Calculated properties

Calculations on a Si atom (in C2H8NSi; bonded to 2 H and N, and to F of the surface) of reacted SiH3(NMe2) (split into C2H8FNSi (with F from the slab, with no bond to the surface) and H (on Si)) on F-terminated Si(100)-(2×1) (one F per dimer atom) (coverage 0.85 per nm²) with r²SCAN ΔSCF on r²SCAN+rVV10 geometries (remark: its lab check passed, but had no case like this; other products may be lower) yield a core-level Si 2p3/2 binding energy (from the vacuum level of the adsorbate-free surface, calibrated to one measured line) of 107.34 eV, a core-level Si 2p3/2 binding-energy shift (relative to the substrate's own line) of 1.80 eV, an initial-state part of the Si 2p3/2 shift (relative to the substrate's own line) of -0.49 eV and a final-state (screening) part of the Si 2p3/2 shift (relative to the substrate's own line) of 2.29 eV. With r²SCAN ΔSCF on r²SCAN+rVV10 geometries, we obtain for a surface Si atom (bonded to Si and 4 Ti, and to Zr of the adsorbate; 0.3 Å below the adsorbate-free surface's top heavy atom) beside intact adsorbed Zr(NMe2)4 on clean C54-TiSi2(001) (coverage 0.64 per nm²) (remark: its lab check passed, but had no case like this; the thin slab distorts; the surface is metastable, as it has a lower form; a bond of the surface opens) a core-level Si 2p3/2 binding energy (from the Fermi level, calibrated to one measured line) of 98.67 eV, a core-level Si 2p3/2 binding-energy shift (relative to the substrate's own line) of -0.30 eV, an initial-state part of the Si 2p3/2 shift (relative to the substrate's own line) of -0.27 eV and a final-state (screening) part of the Si 2p3/2 shift (relative to the substrate's own line) of -0.03 eV. Calculations on a surface Si atom (bonded to 3 N, and to O of the adsorbate; 0.3 Å below the adsorbate-free surface's top heavy atom; Si-N 1.62 to 1.79 Å, Si-adsorbate O 1.75 Å) beside intact adsorbed Si(OEt)4 on bare β-Si3N4(0001) (coverage 0.67 per nm²) with PBEsol ΔSCF on r²SCAN+rVV10 geometries (remark: its lab check passed, but had no case like this; the surface is metastable, as it has a lower form; partly dissociated, with a bond stretched by over 18%) yield a core-level Si 2p3/2 binding energy (from the vacuum level of the adsorbate-free surface, calibrated to one measured line) of 107.04 eV and a core-level Si 2p3/2 binding-energy shift (relative to the substrate's own line) of 0.32 eV. Calculations on a surface Si atom (bonded to 4 Ni and Si, and to O of the adsorbate; level with the adsorbate-free surface's top heavy atom) beside intact adsorbed tBuOH on bare NiSi(010), in the setting Pnma, whose b is the shortest axis (coverage 0.89 per nm²) with r²SCAN ΔSCF on r²SCAN+rVV10 geometries (remark: its lab check passed, but had no case like this; the thin slab distorts; the surface is metastable, as it has a lower form) yield a core-level Si 2p3/2 binding energy (from the Fermi level, calibrated to one measured line) of 100.05 eV, a core-level Si 2p3/2 binding-energy shift (relative to the substrate's own line) of 0.49 eV, an initial-state part of the Si 2p3/2 shift (relative to the substrate's own line) of 0.37 eV and a final-state (screening) part of the Si 2p3/2 shift (relative to the substrate's own line) of 0.12 eV. With HSE06 ΔSCF on r²SCAN+rVV10 geometries, we obtain for a Si atom (in H8NSi3; bonded to 2 H and N, and to Cl of the surface) of reacted trisilylamine (split into ClH8NSi3 (with Cl from the slab, with no bond to the surface) and H (on Ge)) on chlorine-passivated Si0.5Ge0.5(100)-2×1 surface (one Cl on each dimer atom) (coverage 0.82 per nm²) (remark: its lab check passed, but had no case like this; one random arrangement of the alloy; other products may be lower) a core-level Si 2p3/2 binding energy (from the vacuum level of the adsorbate-free surface, calibrated to one measured line) of 107.22 eV and a core-level Si 2p3/2 binding-energy shift (relative to the substrate's own line) of 1.78 eV. With r²SCAN ΔSCF on r²SCAN+rVV10 geometries, we obtain for a Si atom (in a molecule with no bond to the surface; bonded to 4 O) of intact adsorbed Si(OEt)4 on hydroxylated α-Al2O3(0001) slab carrying 15.3 bridging OH groups per square nanometer of surface (coverage 0.73 per nm²) (remark: its lab check passed, but had no case like this) a core-level Si 2p3/2 binding energy (from the vacuum level of the adsorbate-free surface, calibrated to one measured line) of 107.05 eV. With r²SCAN ΔSCF on r²SCAN+rVV10 geometries, we obtain for a Si atom (in SiH3; bonded to 3 H, and to O of the surface) of reacted SiH3Cl (split into SiH3 (on O) and Cl (on Zr)) on bare m-ZrO2(-111) surface (coverage 0.75 per nm²) (remark: its lab check passed, but had no case like this; other products may be lower) a core-level Si 2p3/2 binding energy (from the vacuum level of the adsorbate-free surface, calibrated to one measured line) of 106.37 eV. Calculations on a surface Si atom (bonded to 4 Co and 3 Si, and to Mo of the adsorbate; 1.5 Å below the adsorbate-free surface's top heavy atom) beside reacted MoOCl4 (split into Cl2MoO (on Co and Si), Cl (on Si) and Cl (on Co and Si)) on clean Si-Co-Si trilayer-terminated CoSi2(111) (coverage 0.91 per nm²) with r²SCAN ΔSCF on r²SCAN+rVV10 geometries (remark: its lab check passed, but had no case like this; other products may be lower) yield a core-level Si 2p3/2 binding energy (from the Fermi level, calibrated to one measured line) of 99.50 eV, a core-level Si 2p3/2 binding-energy shift (relative to the substrate's own line) of 0.11 eV, an initial-state part of the Si 2p3/2 shift (relative to the substrate's own line) of 0.10 eV and a final-state (screening) part of the Si 2p3/2 shift (relative to the substrate's own line) of 0.01 eV.